amorphous HfO2 with 6.7 OH per nm², reaction O-H* + Hf(NMe2)4 → O-Hf(NMe2)3* + HNMe2 (Hf(NMe2)4 = tetrakis(dimethylamido)hafnium) at a full inhibitor layer of p-toluidine (bound by toluidine + OH* → C7H8N* + H2O; 4.2 per nm²), less one molecule per cell,, 1.19 nm² cell, gas at 10 Pa; transition-state theory on optB88-vdW//r²SCAN+rVV10 (remark: not checked against measurements; from a constrained structure, not a true saddle; one patch of a glass that a learned potential made; with estimated vibrations); log10 of the net rate per site in s⁻¹, ignoring competing reactions (150 °C): -27.3; log10 of the net rate per site in s⁻¹, ignoring competing reactions (250 °C): -23.1; log10 of the net rate per site in s⁻¹, ignoring competing reactions (350 °C): -20.3